DFT results

According to r2SCAN+SOC, YFe2 [Fd-3m] has a density of states within about 0.2 eV of the Fermi level of 0.860 states/eV per atom, a largest spin moment on one atom of 2.349 μB and a largest orbital moment on one atom, in size of 0.036 μB. Experiment gives it an ordered moment of 1.77 μB (MgCu2 type, for Fe).
At the LDA level, Co5PtMo2 [No. 38] shows a density of states within about 0.2 eV of the Fermi level of 1.040 states/eV per atom, a spin polarisation near the Fermi level of -7.67 % and a largest spin moment on one atom of 0.359 μB.
According to LDA, In2AuAg3Ba3 [No. 8] has a density of states within about 0.2 eV of the Fermi level of 0.665 states/eV per atom.
At the PBEsol level, Al6NiCoPt2 [No. 6] (biaxially strained by +3% in the (001) plane) shows a density of states within about 0.2 eV of the Fermi level of 0.320 states/eV per atom, an energy relative to the unstrained cell of 22.26 meV/atom and a mean in-plane stress, positive in tension of 7.833 GPa.
At the PBEsol level, In6BaSi2 [No. 123] shows a density of states within about 0.2 eV of the Fermi level of 0.481 states/eV per atom, an elastic constant C11 of 47.61 GPa, an elastic constant C12 of 52.26 GPa, an elastic constant C13 of 41.42 GPa, an elastic constant C33 of 60.85 GPa and an elastic constant C44 of 16.18 GPa.
According to HSE06, Sn2AgNi [No. 11] (in the unit cell of NiCuSn2) has a density of states within about 0.2 eV of the Fermi level of 0.271 states/eV per atom.
According to PBEsol, L12 Ni3Pt [No. 221] has a density of states within about 0.2 eV of the Fermi level of 1.631 states/eV per atom, a mean Fermi velocity of 2.540 10⁵ m/s, a spin polarisation near the Fermi level of -61.28 % and a largest spin moment on one atom of 0.680 μB.
According to r2SCAN, CoRu3MoTi3 [No. 99] has a density of states within about 0.2 eV of the Fermi level of 0.403 states/eV per atom, a spin polarisation near the Fermi level of 17.98 % and a largest spin moment on one atom of 1.764 μB.
According to rSCAN, delafossite CoPtO2 ([0001] axis strained uniaxially by +3%) has a density of states within about 0.2 eV of the Fermi level of 0.231 states/eV per atom and a mean Fermi velocity of 4.828 10⁵ m/s.
According to HISS, AgHg3 [No. 25] (in the unit cell of Au3Ag) has a density of states within about 0.2 eV of the Fermi level of 0.219 states/eV per atom.
At the TM level, ScPt2Cd [Fm-3m] shows a density of states within about 0.2 eV of the Fermi level of 0.473 states/eV per atom and a mean Fermi velocity of 7.493 10⁵ m/s.
At the LDA level, Ga5NiLu [No. 123] (biaxially strained by +4.5% in the (001) plane) shows a density of states within about 0.2 eV of the Fermi level of 0.405 states/eV per atom.
According to vdW-DF, Y4Ir3Au [P4/mmm] (at 6 GPa) (remark: doubtful) has a density of states within about 0.2 eV of the Fermi level of 0.424 states/eV per atom.
At the BEEF-vdW level, Au2NiSn [R3m] shows a density of states within about 0.2 eV of the Fermi level of 0.588 states/eV per atom and a mean Fermi velocity of 5.605 10⁵ m/s.
According to LDA, Mo2Sr2CP2 [No. 12] (+2% equibiaxial strain in (100), other strain components zero) has a density of states within about 0.2 eV of the Fermi level of 0.723 states/eV per atom.
According to LDA, Li4Sc3 [No. 139] has a density of states within about 0.2 eV of the Fermi level of 1.149 states/eV per atom.
According to PBEsol, ZnPd3Y2Si4 [No. 115] (biaxially strained by +1% in the (001) plane) has a density of states within about 0.2 eV of the Fermi level of 0.293 states/eV per atom, an energy relative to the unstrained cell of 1.296 meV/atom and a mean in-plane stress, positive in tension of 1.262 GPa.
At the WC level, GaCo6MgC2 [No. 225] (alternating spin-up and spin-down (111) planes) shows a density of states within about 0.2 eV of the Fermi level of 0.817 states/eV per atom and a largest spin moment on one atom of 0.000 μB.
At the HSE06 level, Al3Cu2Sc [No. 191] (in the unit cell of YCu2Al3) shows a density of states within about 0.2 eV of the Fermi level of 0.235 states/eV per atom.
According to PBEsol, NiPt3 [No. 123] ([001] axis strained uniaxially by -0.8%) has a density of states within about 0.2 eV of the Fermi level of 1.500 states/eV per atom, a mean Fermi velocity of 3.252 10⁵ m/s, a spin polarisation near the Fermi level of -18.03 %, a largest spin moment on one atom of 0.759 μB, an energy relative to the unstrained cell of 0.498 meV/atom and a uniaxial stress, positive in tension of -1.253 GPa.
According to MS-PBEl, 2H-tantalum(IV) selenide ([1-100] axis strained uniaxially by -2.4%) has a density of states within about 0.2 eV of the Fermi level of 0.765 states/eV per atom.
According to N12-SX, SrMg6Al2 [P4/mmm] (+0.75% biaxial strain in the (001) plane) has a density of states within about 0.2 eV of the Fermi level of 0.301 states/eV per atom.
At the PBEsol level, Au2Pd6V [No. 12] shows a density of states within about 0.2 eV of the Fermi level of 0.989 states/eV per atom, a spin polarisation near the Fermi level of 28.86 % and a largest spin moment on one atom of 0.708 μB.
According to SOGGA, Cu3SbTe4 [No. 215] has a density of states within about 0.2 eV of the Fermi level of 0.409 states/eV per atom.